Simulation summary

When the band of the N-H stretch of weakly hydrogen-bonded NH bonded to two Si (one mode per cell) at the reacting site after the step N-H* + SiH3(NiPr2) → N-SiH3* + HNiPr2 on (0001) surface of β-Si3N4 bearing 6.0 NH2 and 6.0 NH per square nanometer (cell area 1.5 nm²) is calculated with PBEsol (remark: not checked against measurements; the product may have lower forms), the per-cell infrared absorption intensity for light polarized normal to the surface is 25 km/mol. We ran PBEsol on the band of the wag of PH2 bonded to Ge (one mode per cell) at the reacting site after the step PH3(g) → PH2* + H* (at two bonded surface atoms (bare Ge and bare Ge)) on H/Ge(110) (H-capped everywhere but the reacting site) (cell area 1.4 nm²) (remark: not checked against measurements; the product may have lower forms) and found that its per-cell infrared absorption intensity for light polarized normal to the surface is 2.3 km/mol. When the band of the umbrella of SiH3 bonded to Ge (one mode per cell) at the reacting site after the step SiH3Cl(g) → SiH3* + Cl* (at neighbouring atoms of two dimers in one row (bare Ge and bare Ge)) on otherwise H-passivated Si(001)-(2×1) surface (cell area 2.4 nm²) is calculated with PBEsol (remark: not checked against measurements; the product may have lower forms), the per-cell infrared absorption intensity for light polarized normal to the surface is 110 km/mol. We ran PBEsol on the band of the C-H stretch of CH2 bonded to C and N (the lower in wavenumber of 2 such; one mode per cell) at the reacting site after the step O-H* + O-Hf(NEtMe)3* → (O)2Hf(NEtMe)2* + HNEtMe (earlier: Hf(NEtMe)4 binds at O-H and loses NEtMe as HNEtMe) on amorphous SiO2 with 4.1 OH per nm² (1.5 nm² cell) (remark: not checked against measurements; one small patch, and a learned potential made the glass; the product may have lower forms) and found that its per-cell infrared absorption intensity for light polarized normal to the surface is 30 km/mol. When the band of the Si-H stretch of SiH bonded to three C (the higher in wavenumber of 2 such; 2 modes per cell) at the reacting site after the step Si-H* + HfCl4 → Si-HfCl3* + HCl on (0001) face of 4H-SiC with each surface silicon capped by a single hydrogen atom (cell area 1.0 nm²) is calculated with rev-vdW-DF2 (remark: not checked against measurements; the product may have lower forms), the per-cell infrared absorption intensity for light polarized normal to the surface is 11 km/mol. We ran PBEsol on the band of the bend of OH bonded to two Hf (the 4th highest in wavenumber of 4 such; one mode per cell) at the reacting site before the step (O)2HfCl2* + H2O → (O)2HfCl(OH)* + HCl (earlier: HfCl4 binds at O-H and loses Cl as HCl, then the grafted group loses Cl as HCl to another O-H) on hydroxylated monoclinic HfO2(-111), with 2.3 terminal OH and 2.3 bridging OH per nm² (1.3 nm² cell) (remark: not checked against measurements; rough, from few k-points) and found that its integrated IR absorption intensity per cell, summed over both in-plane polarisations is 180 km/mol. We ran PBEsol on the band of the antisymmetric C-H stretch of CH3 bonded to Si (6 modes per cell) at the reacting site after the step N-H* + SiMe3(NMe2) → N-SiMe3* + HNMe2 on AlN(10-10) fully covered with Al–NH2 and N–H groups (one adsorbate per top-layer Al or N) (cell area 0.9 nm²) (remark: not checked against measurements; the product may have lower forms) and found that its per-cell infrared absorption intensity for light polarized normal to the surface is 14 km/mol. We ran rev-vdW-DF2 on the band of the O-H stretch of weakly hydrogen-bonded OH bonded to two Al (2 modes per cell) at the reacting site after the step O-H* + O-MoF5* → (O)2MoF4* + HF (earlier: MoF6 binds at O-H and loses F as HF) on hydroxylated α-Al2O3(0001) surface with 15.3 bridging OH groups per nm² (cell area 1.4 nm²) (remark: not checked against measurements; the product may have lower forms) and found that its per-cell infrared absorption intensity for light polarized normal to the surface is 34 km/mol.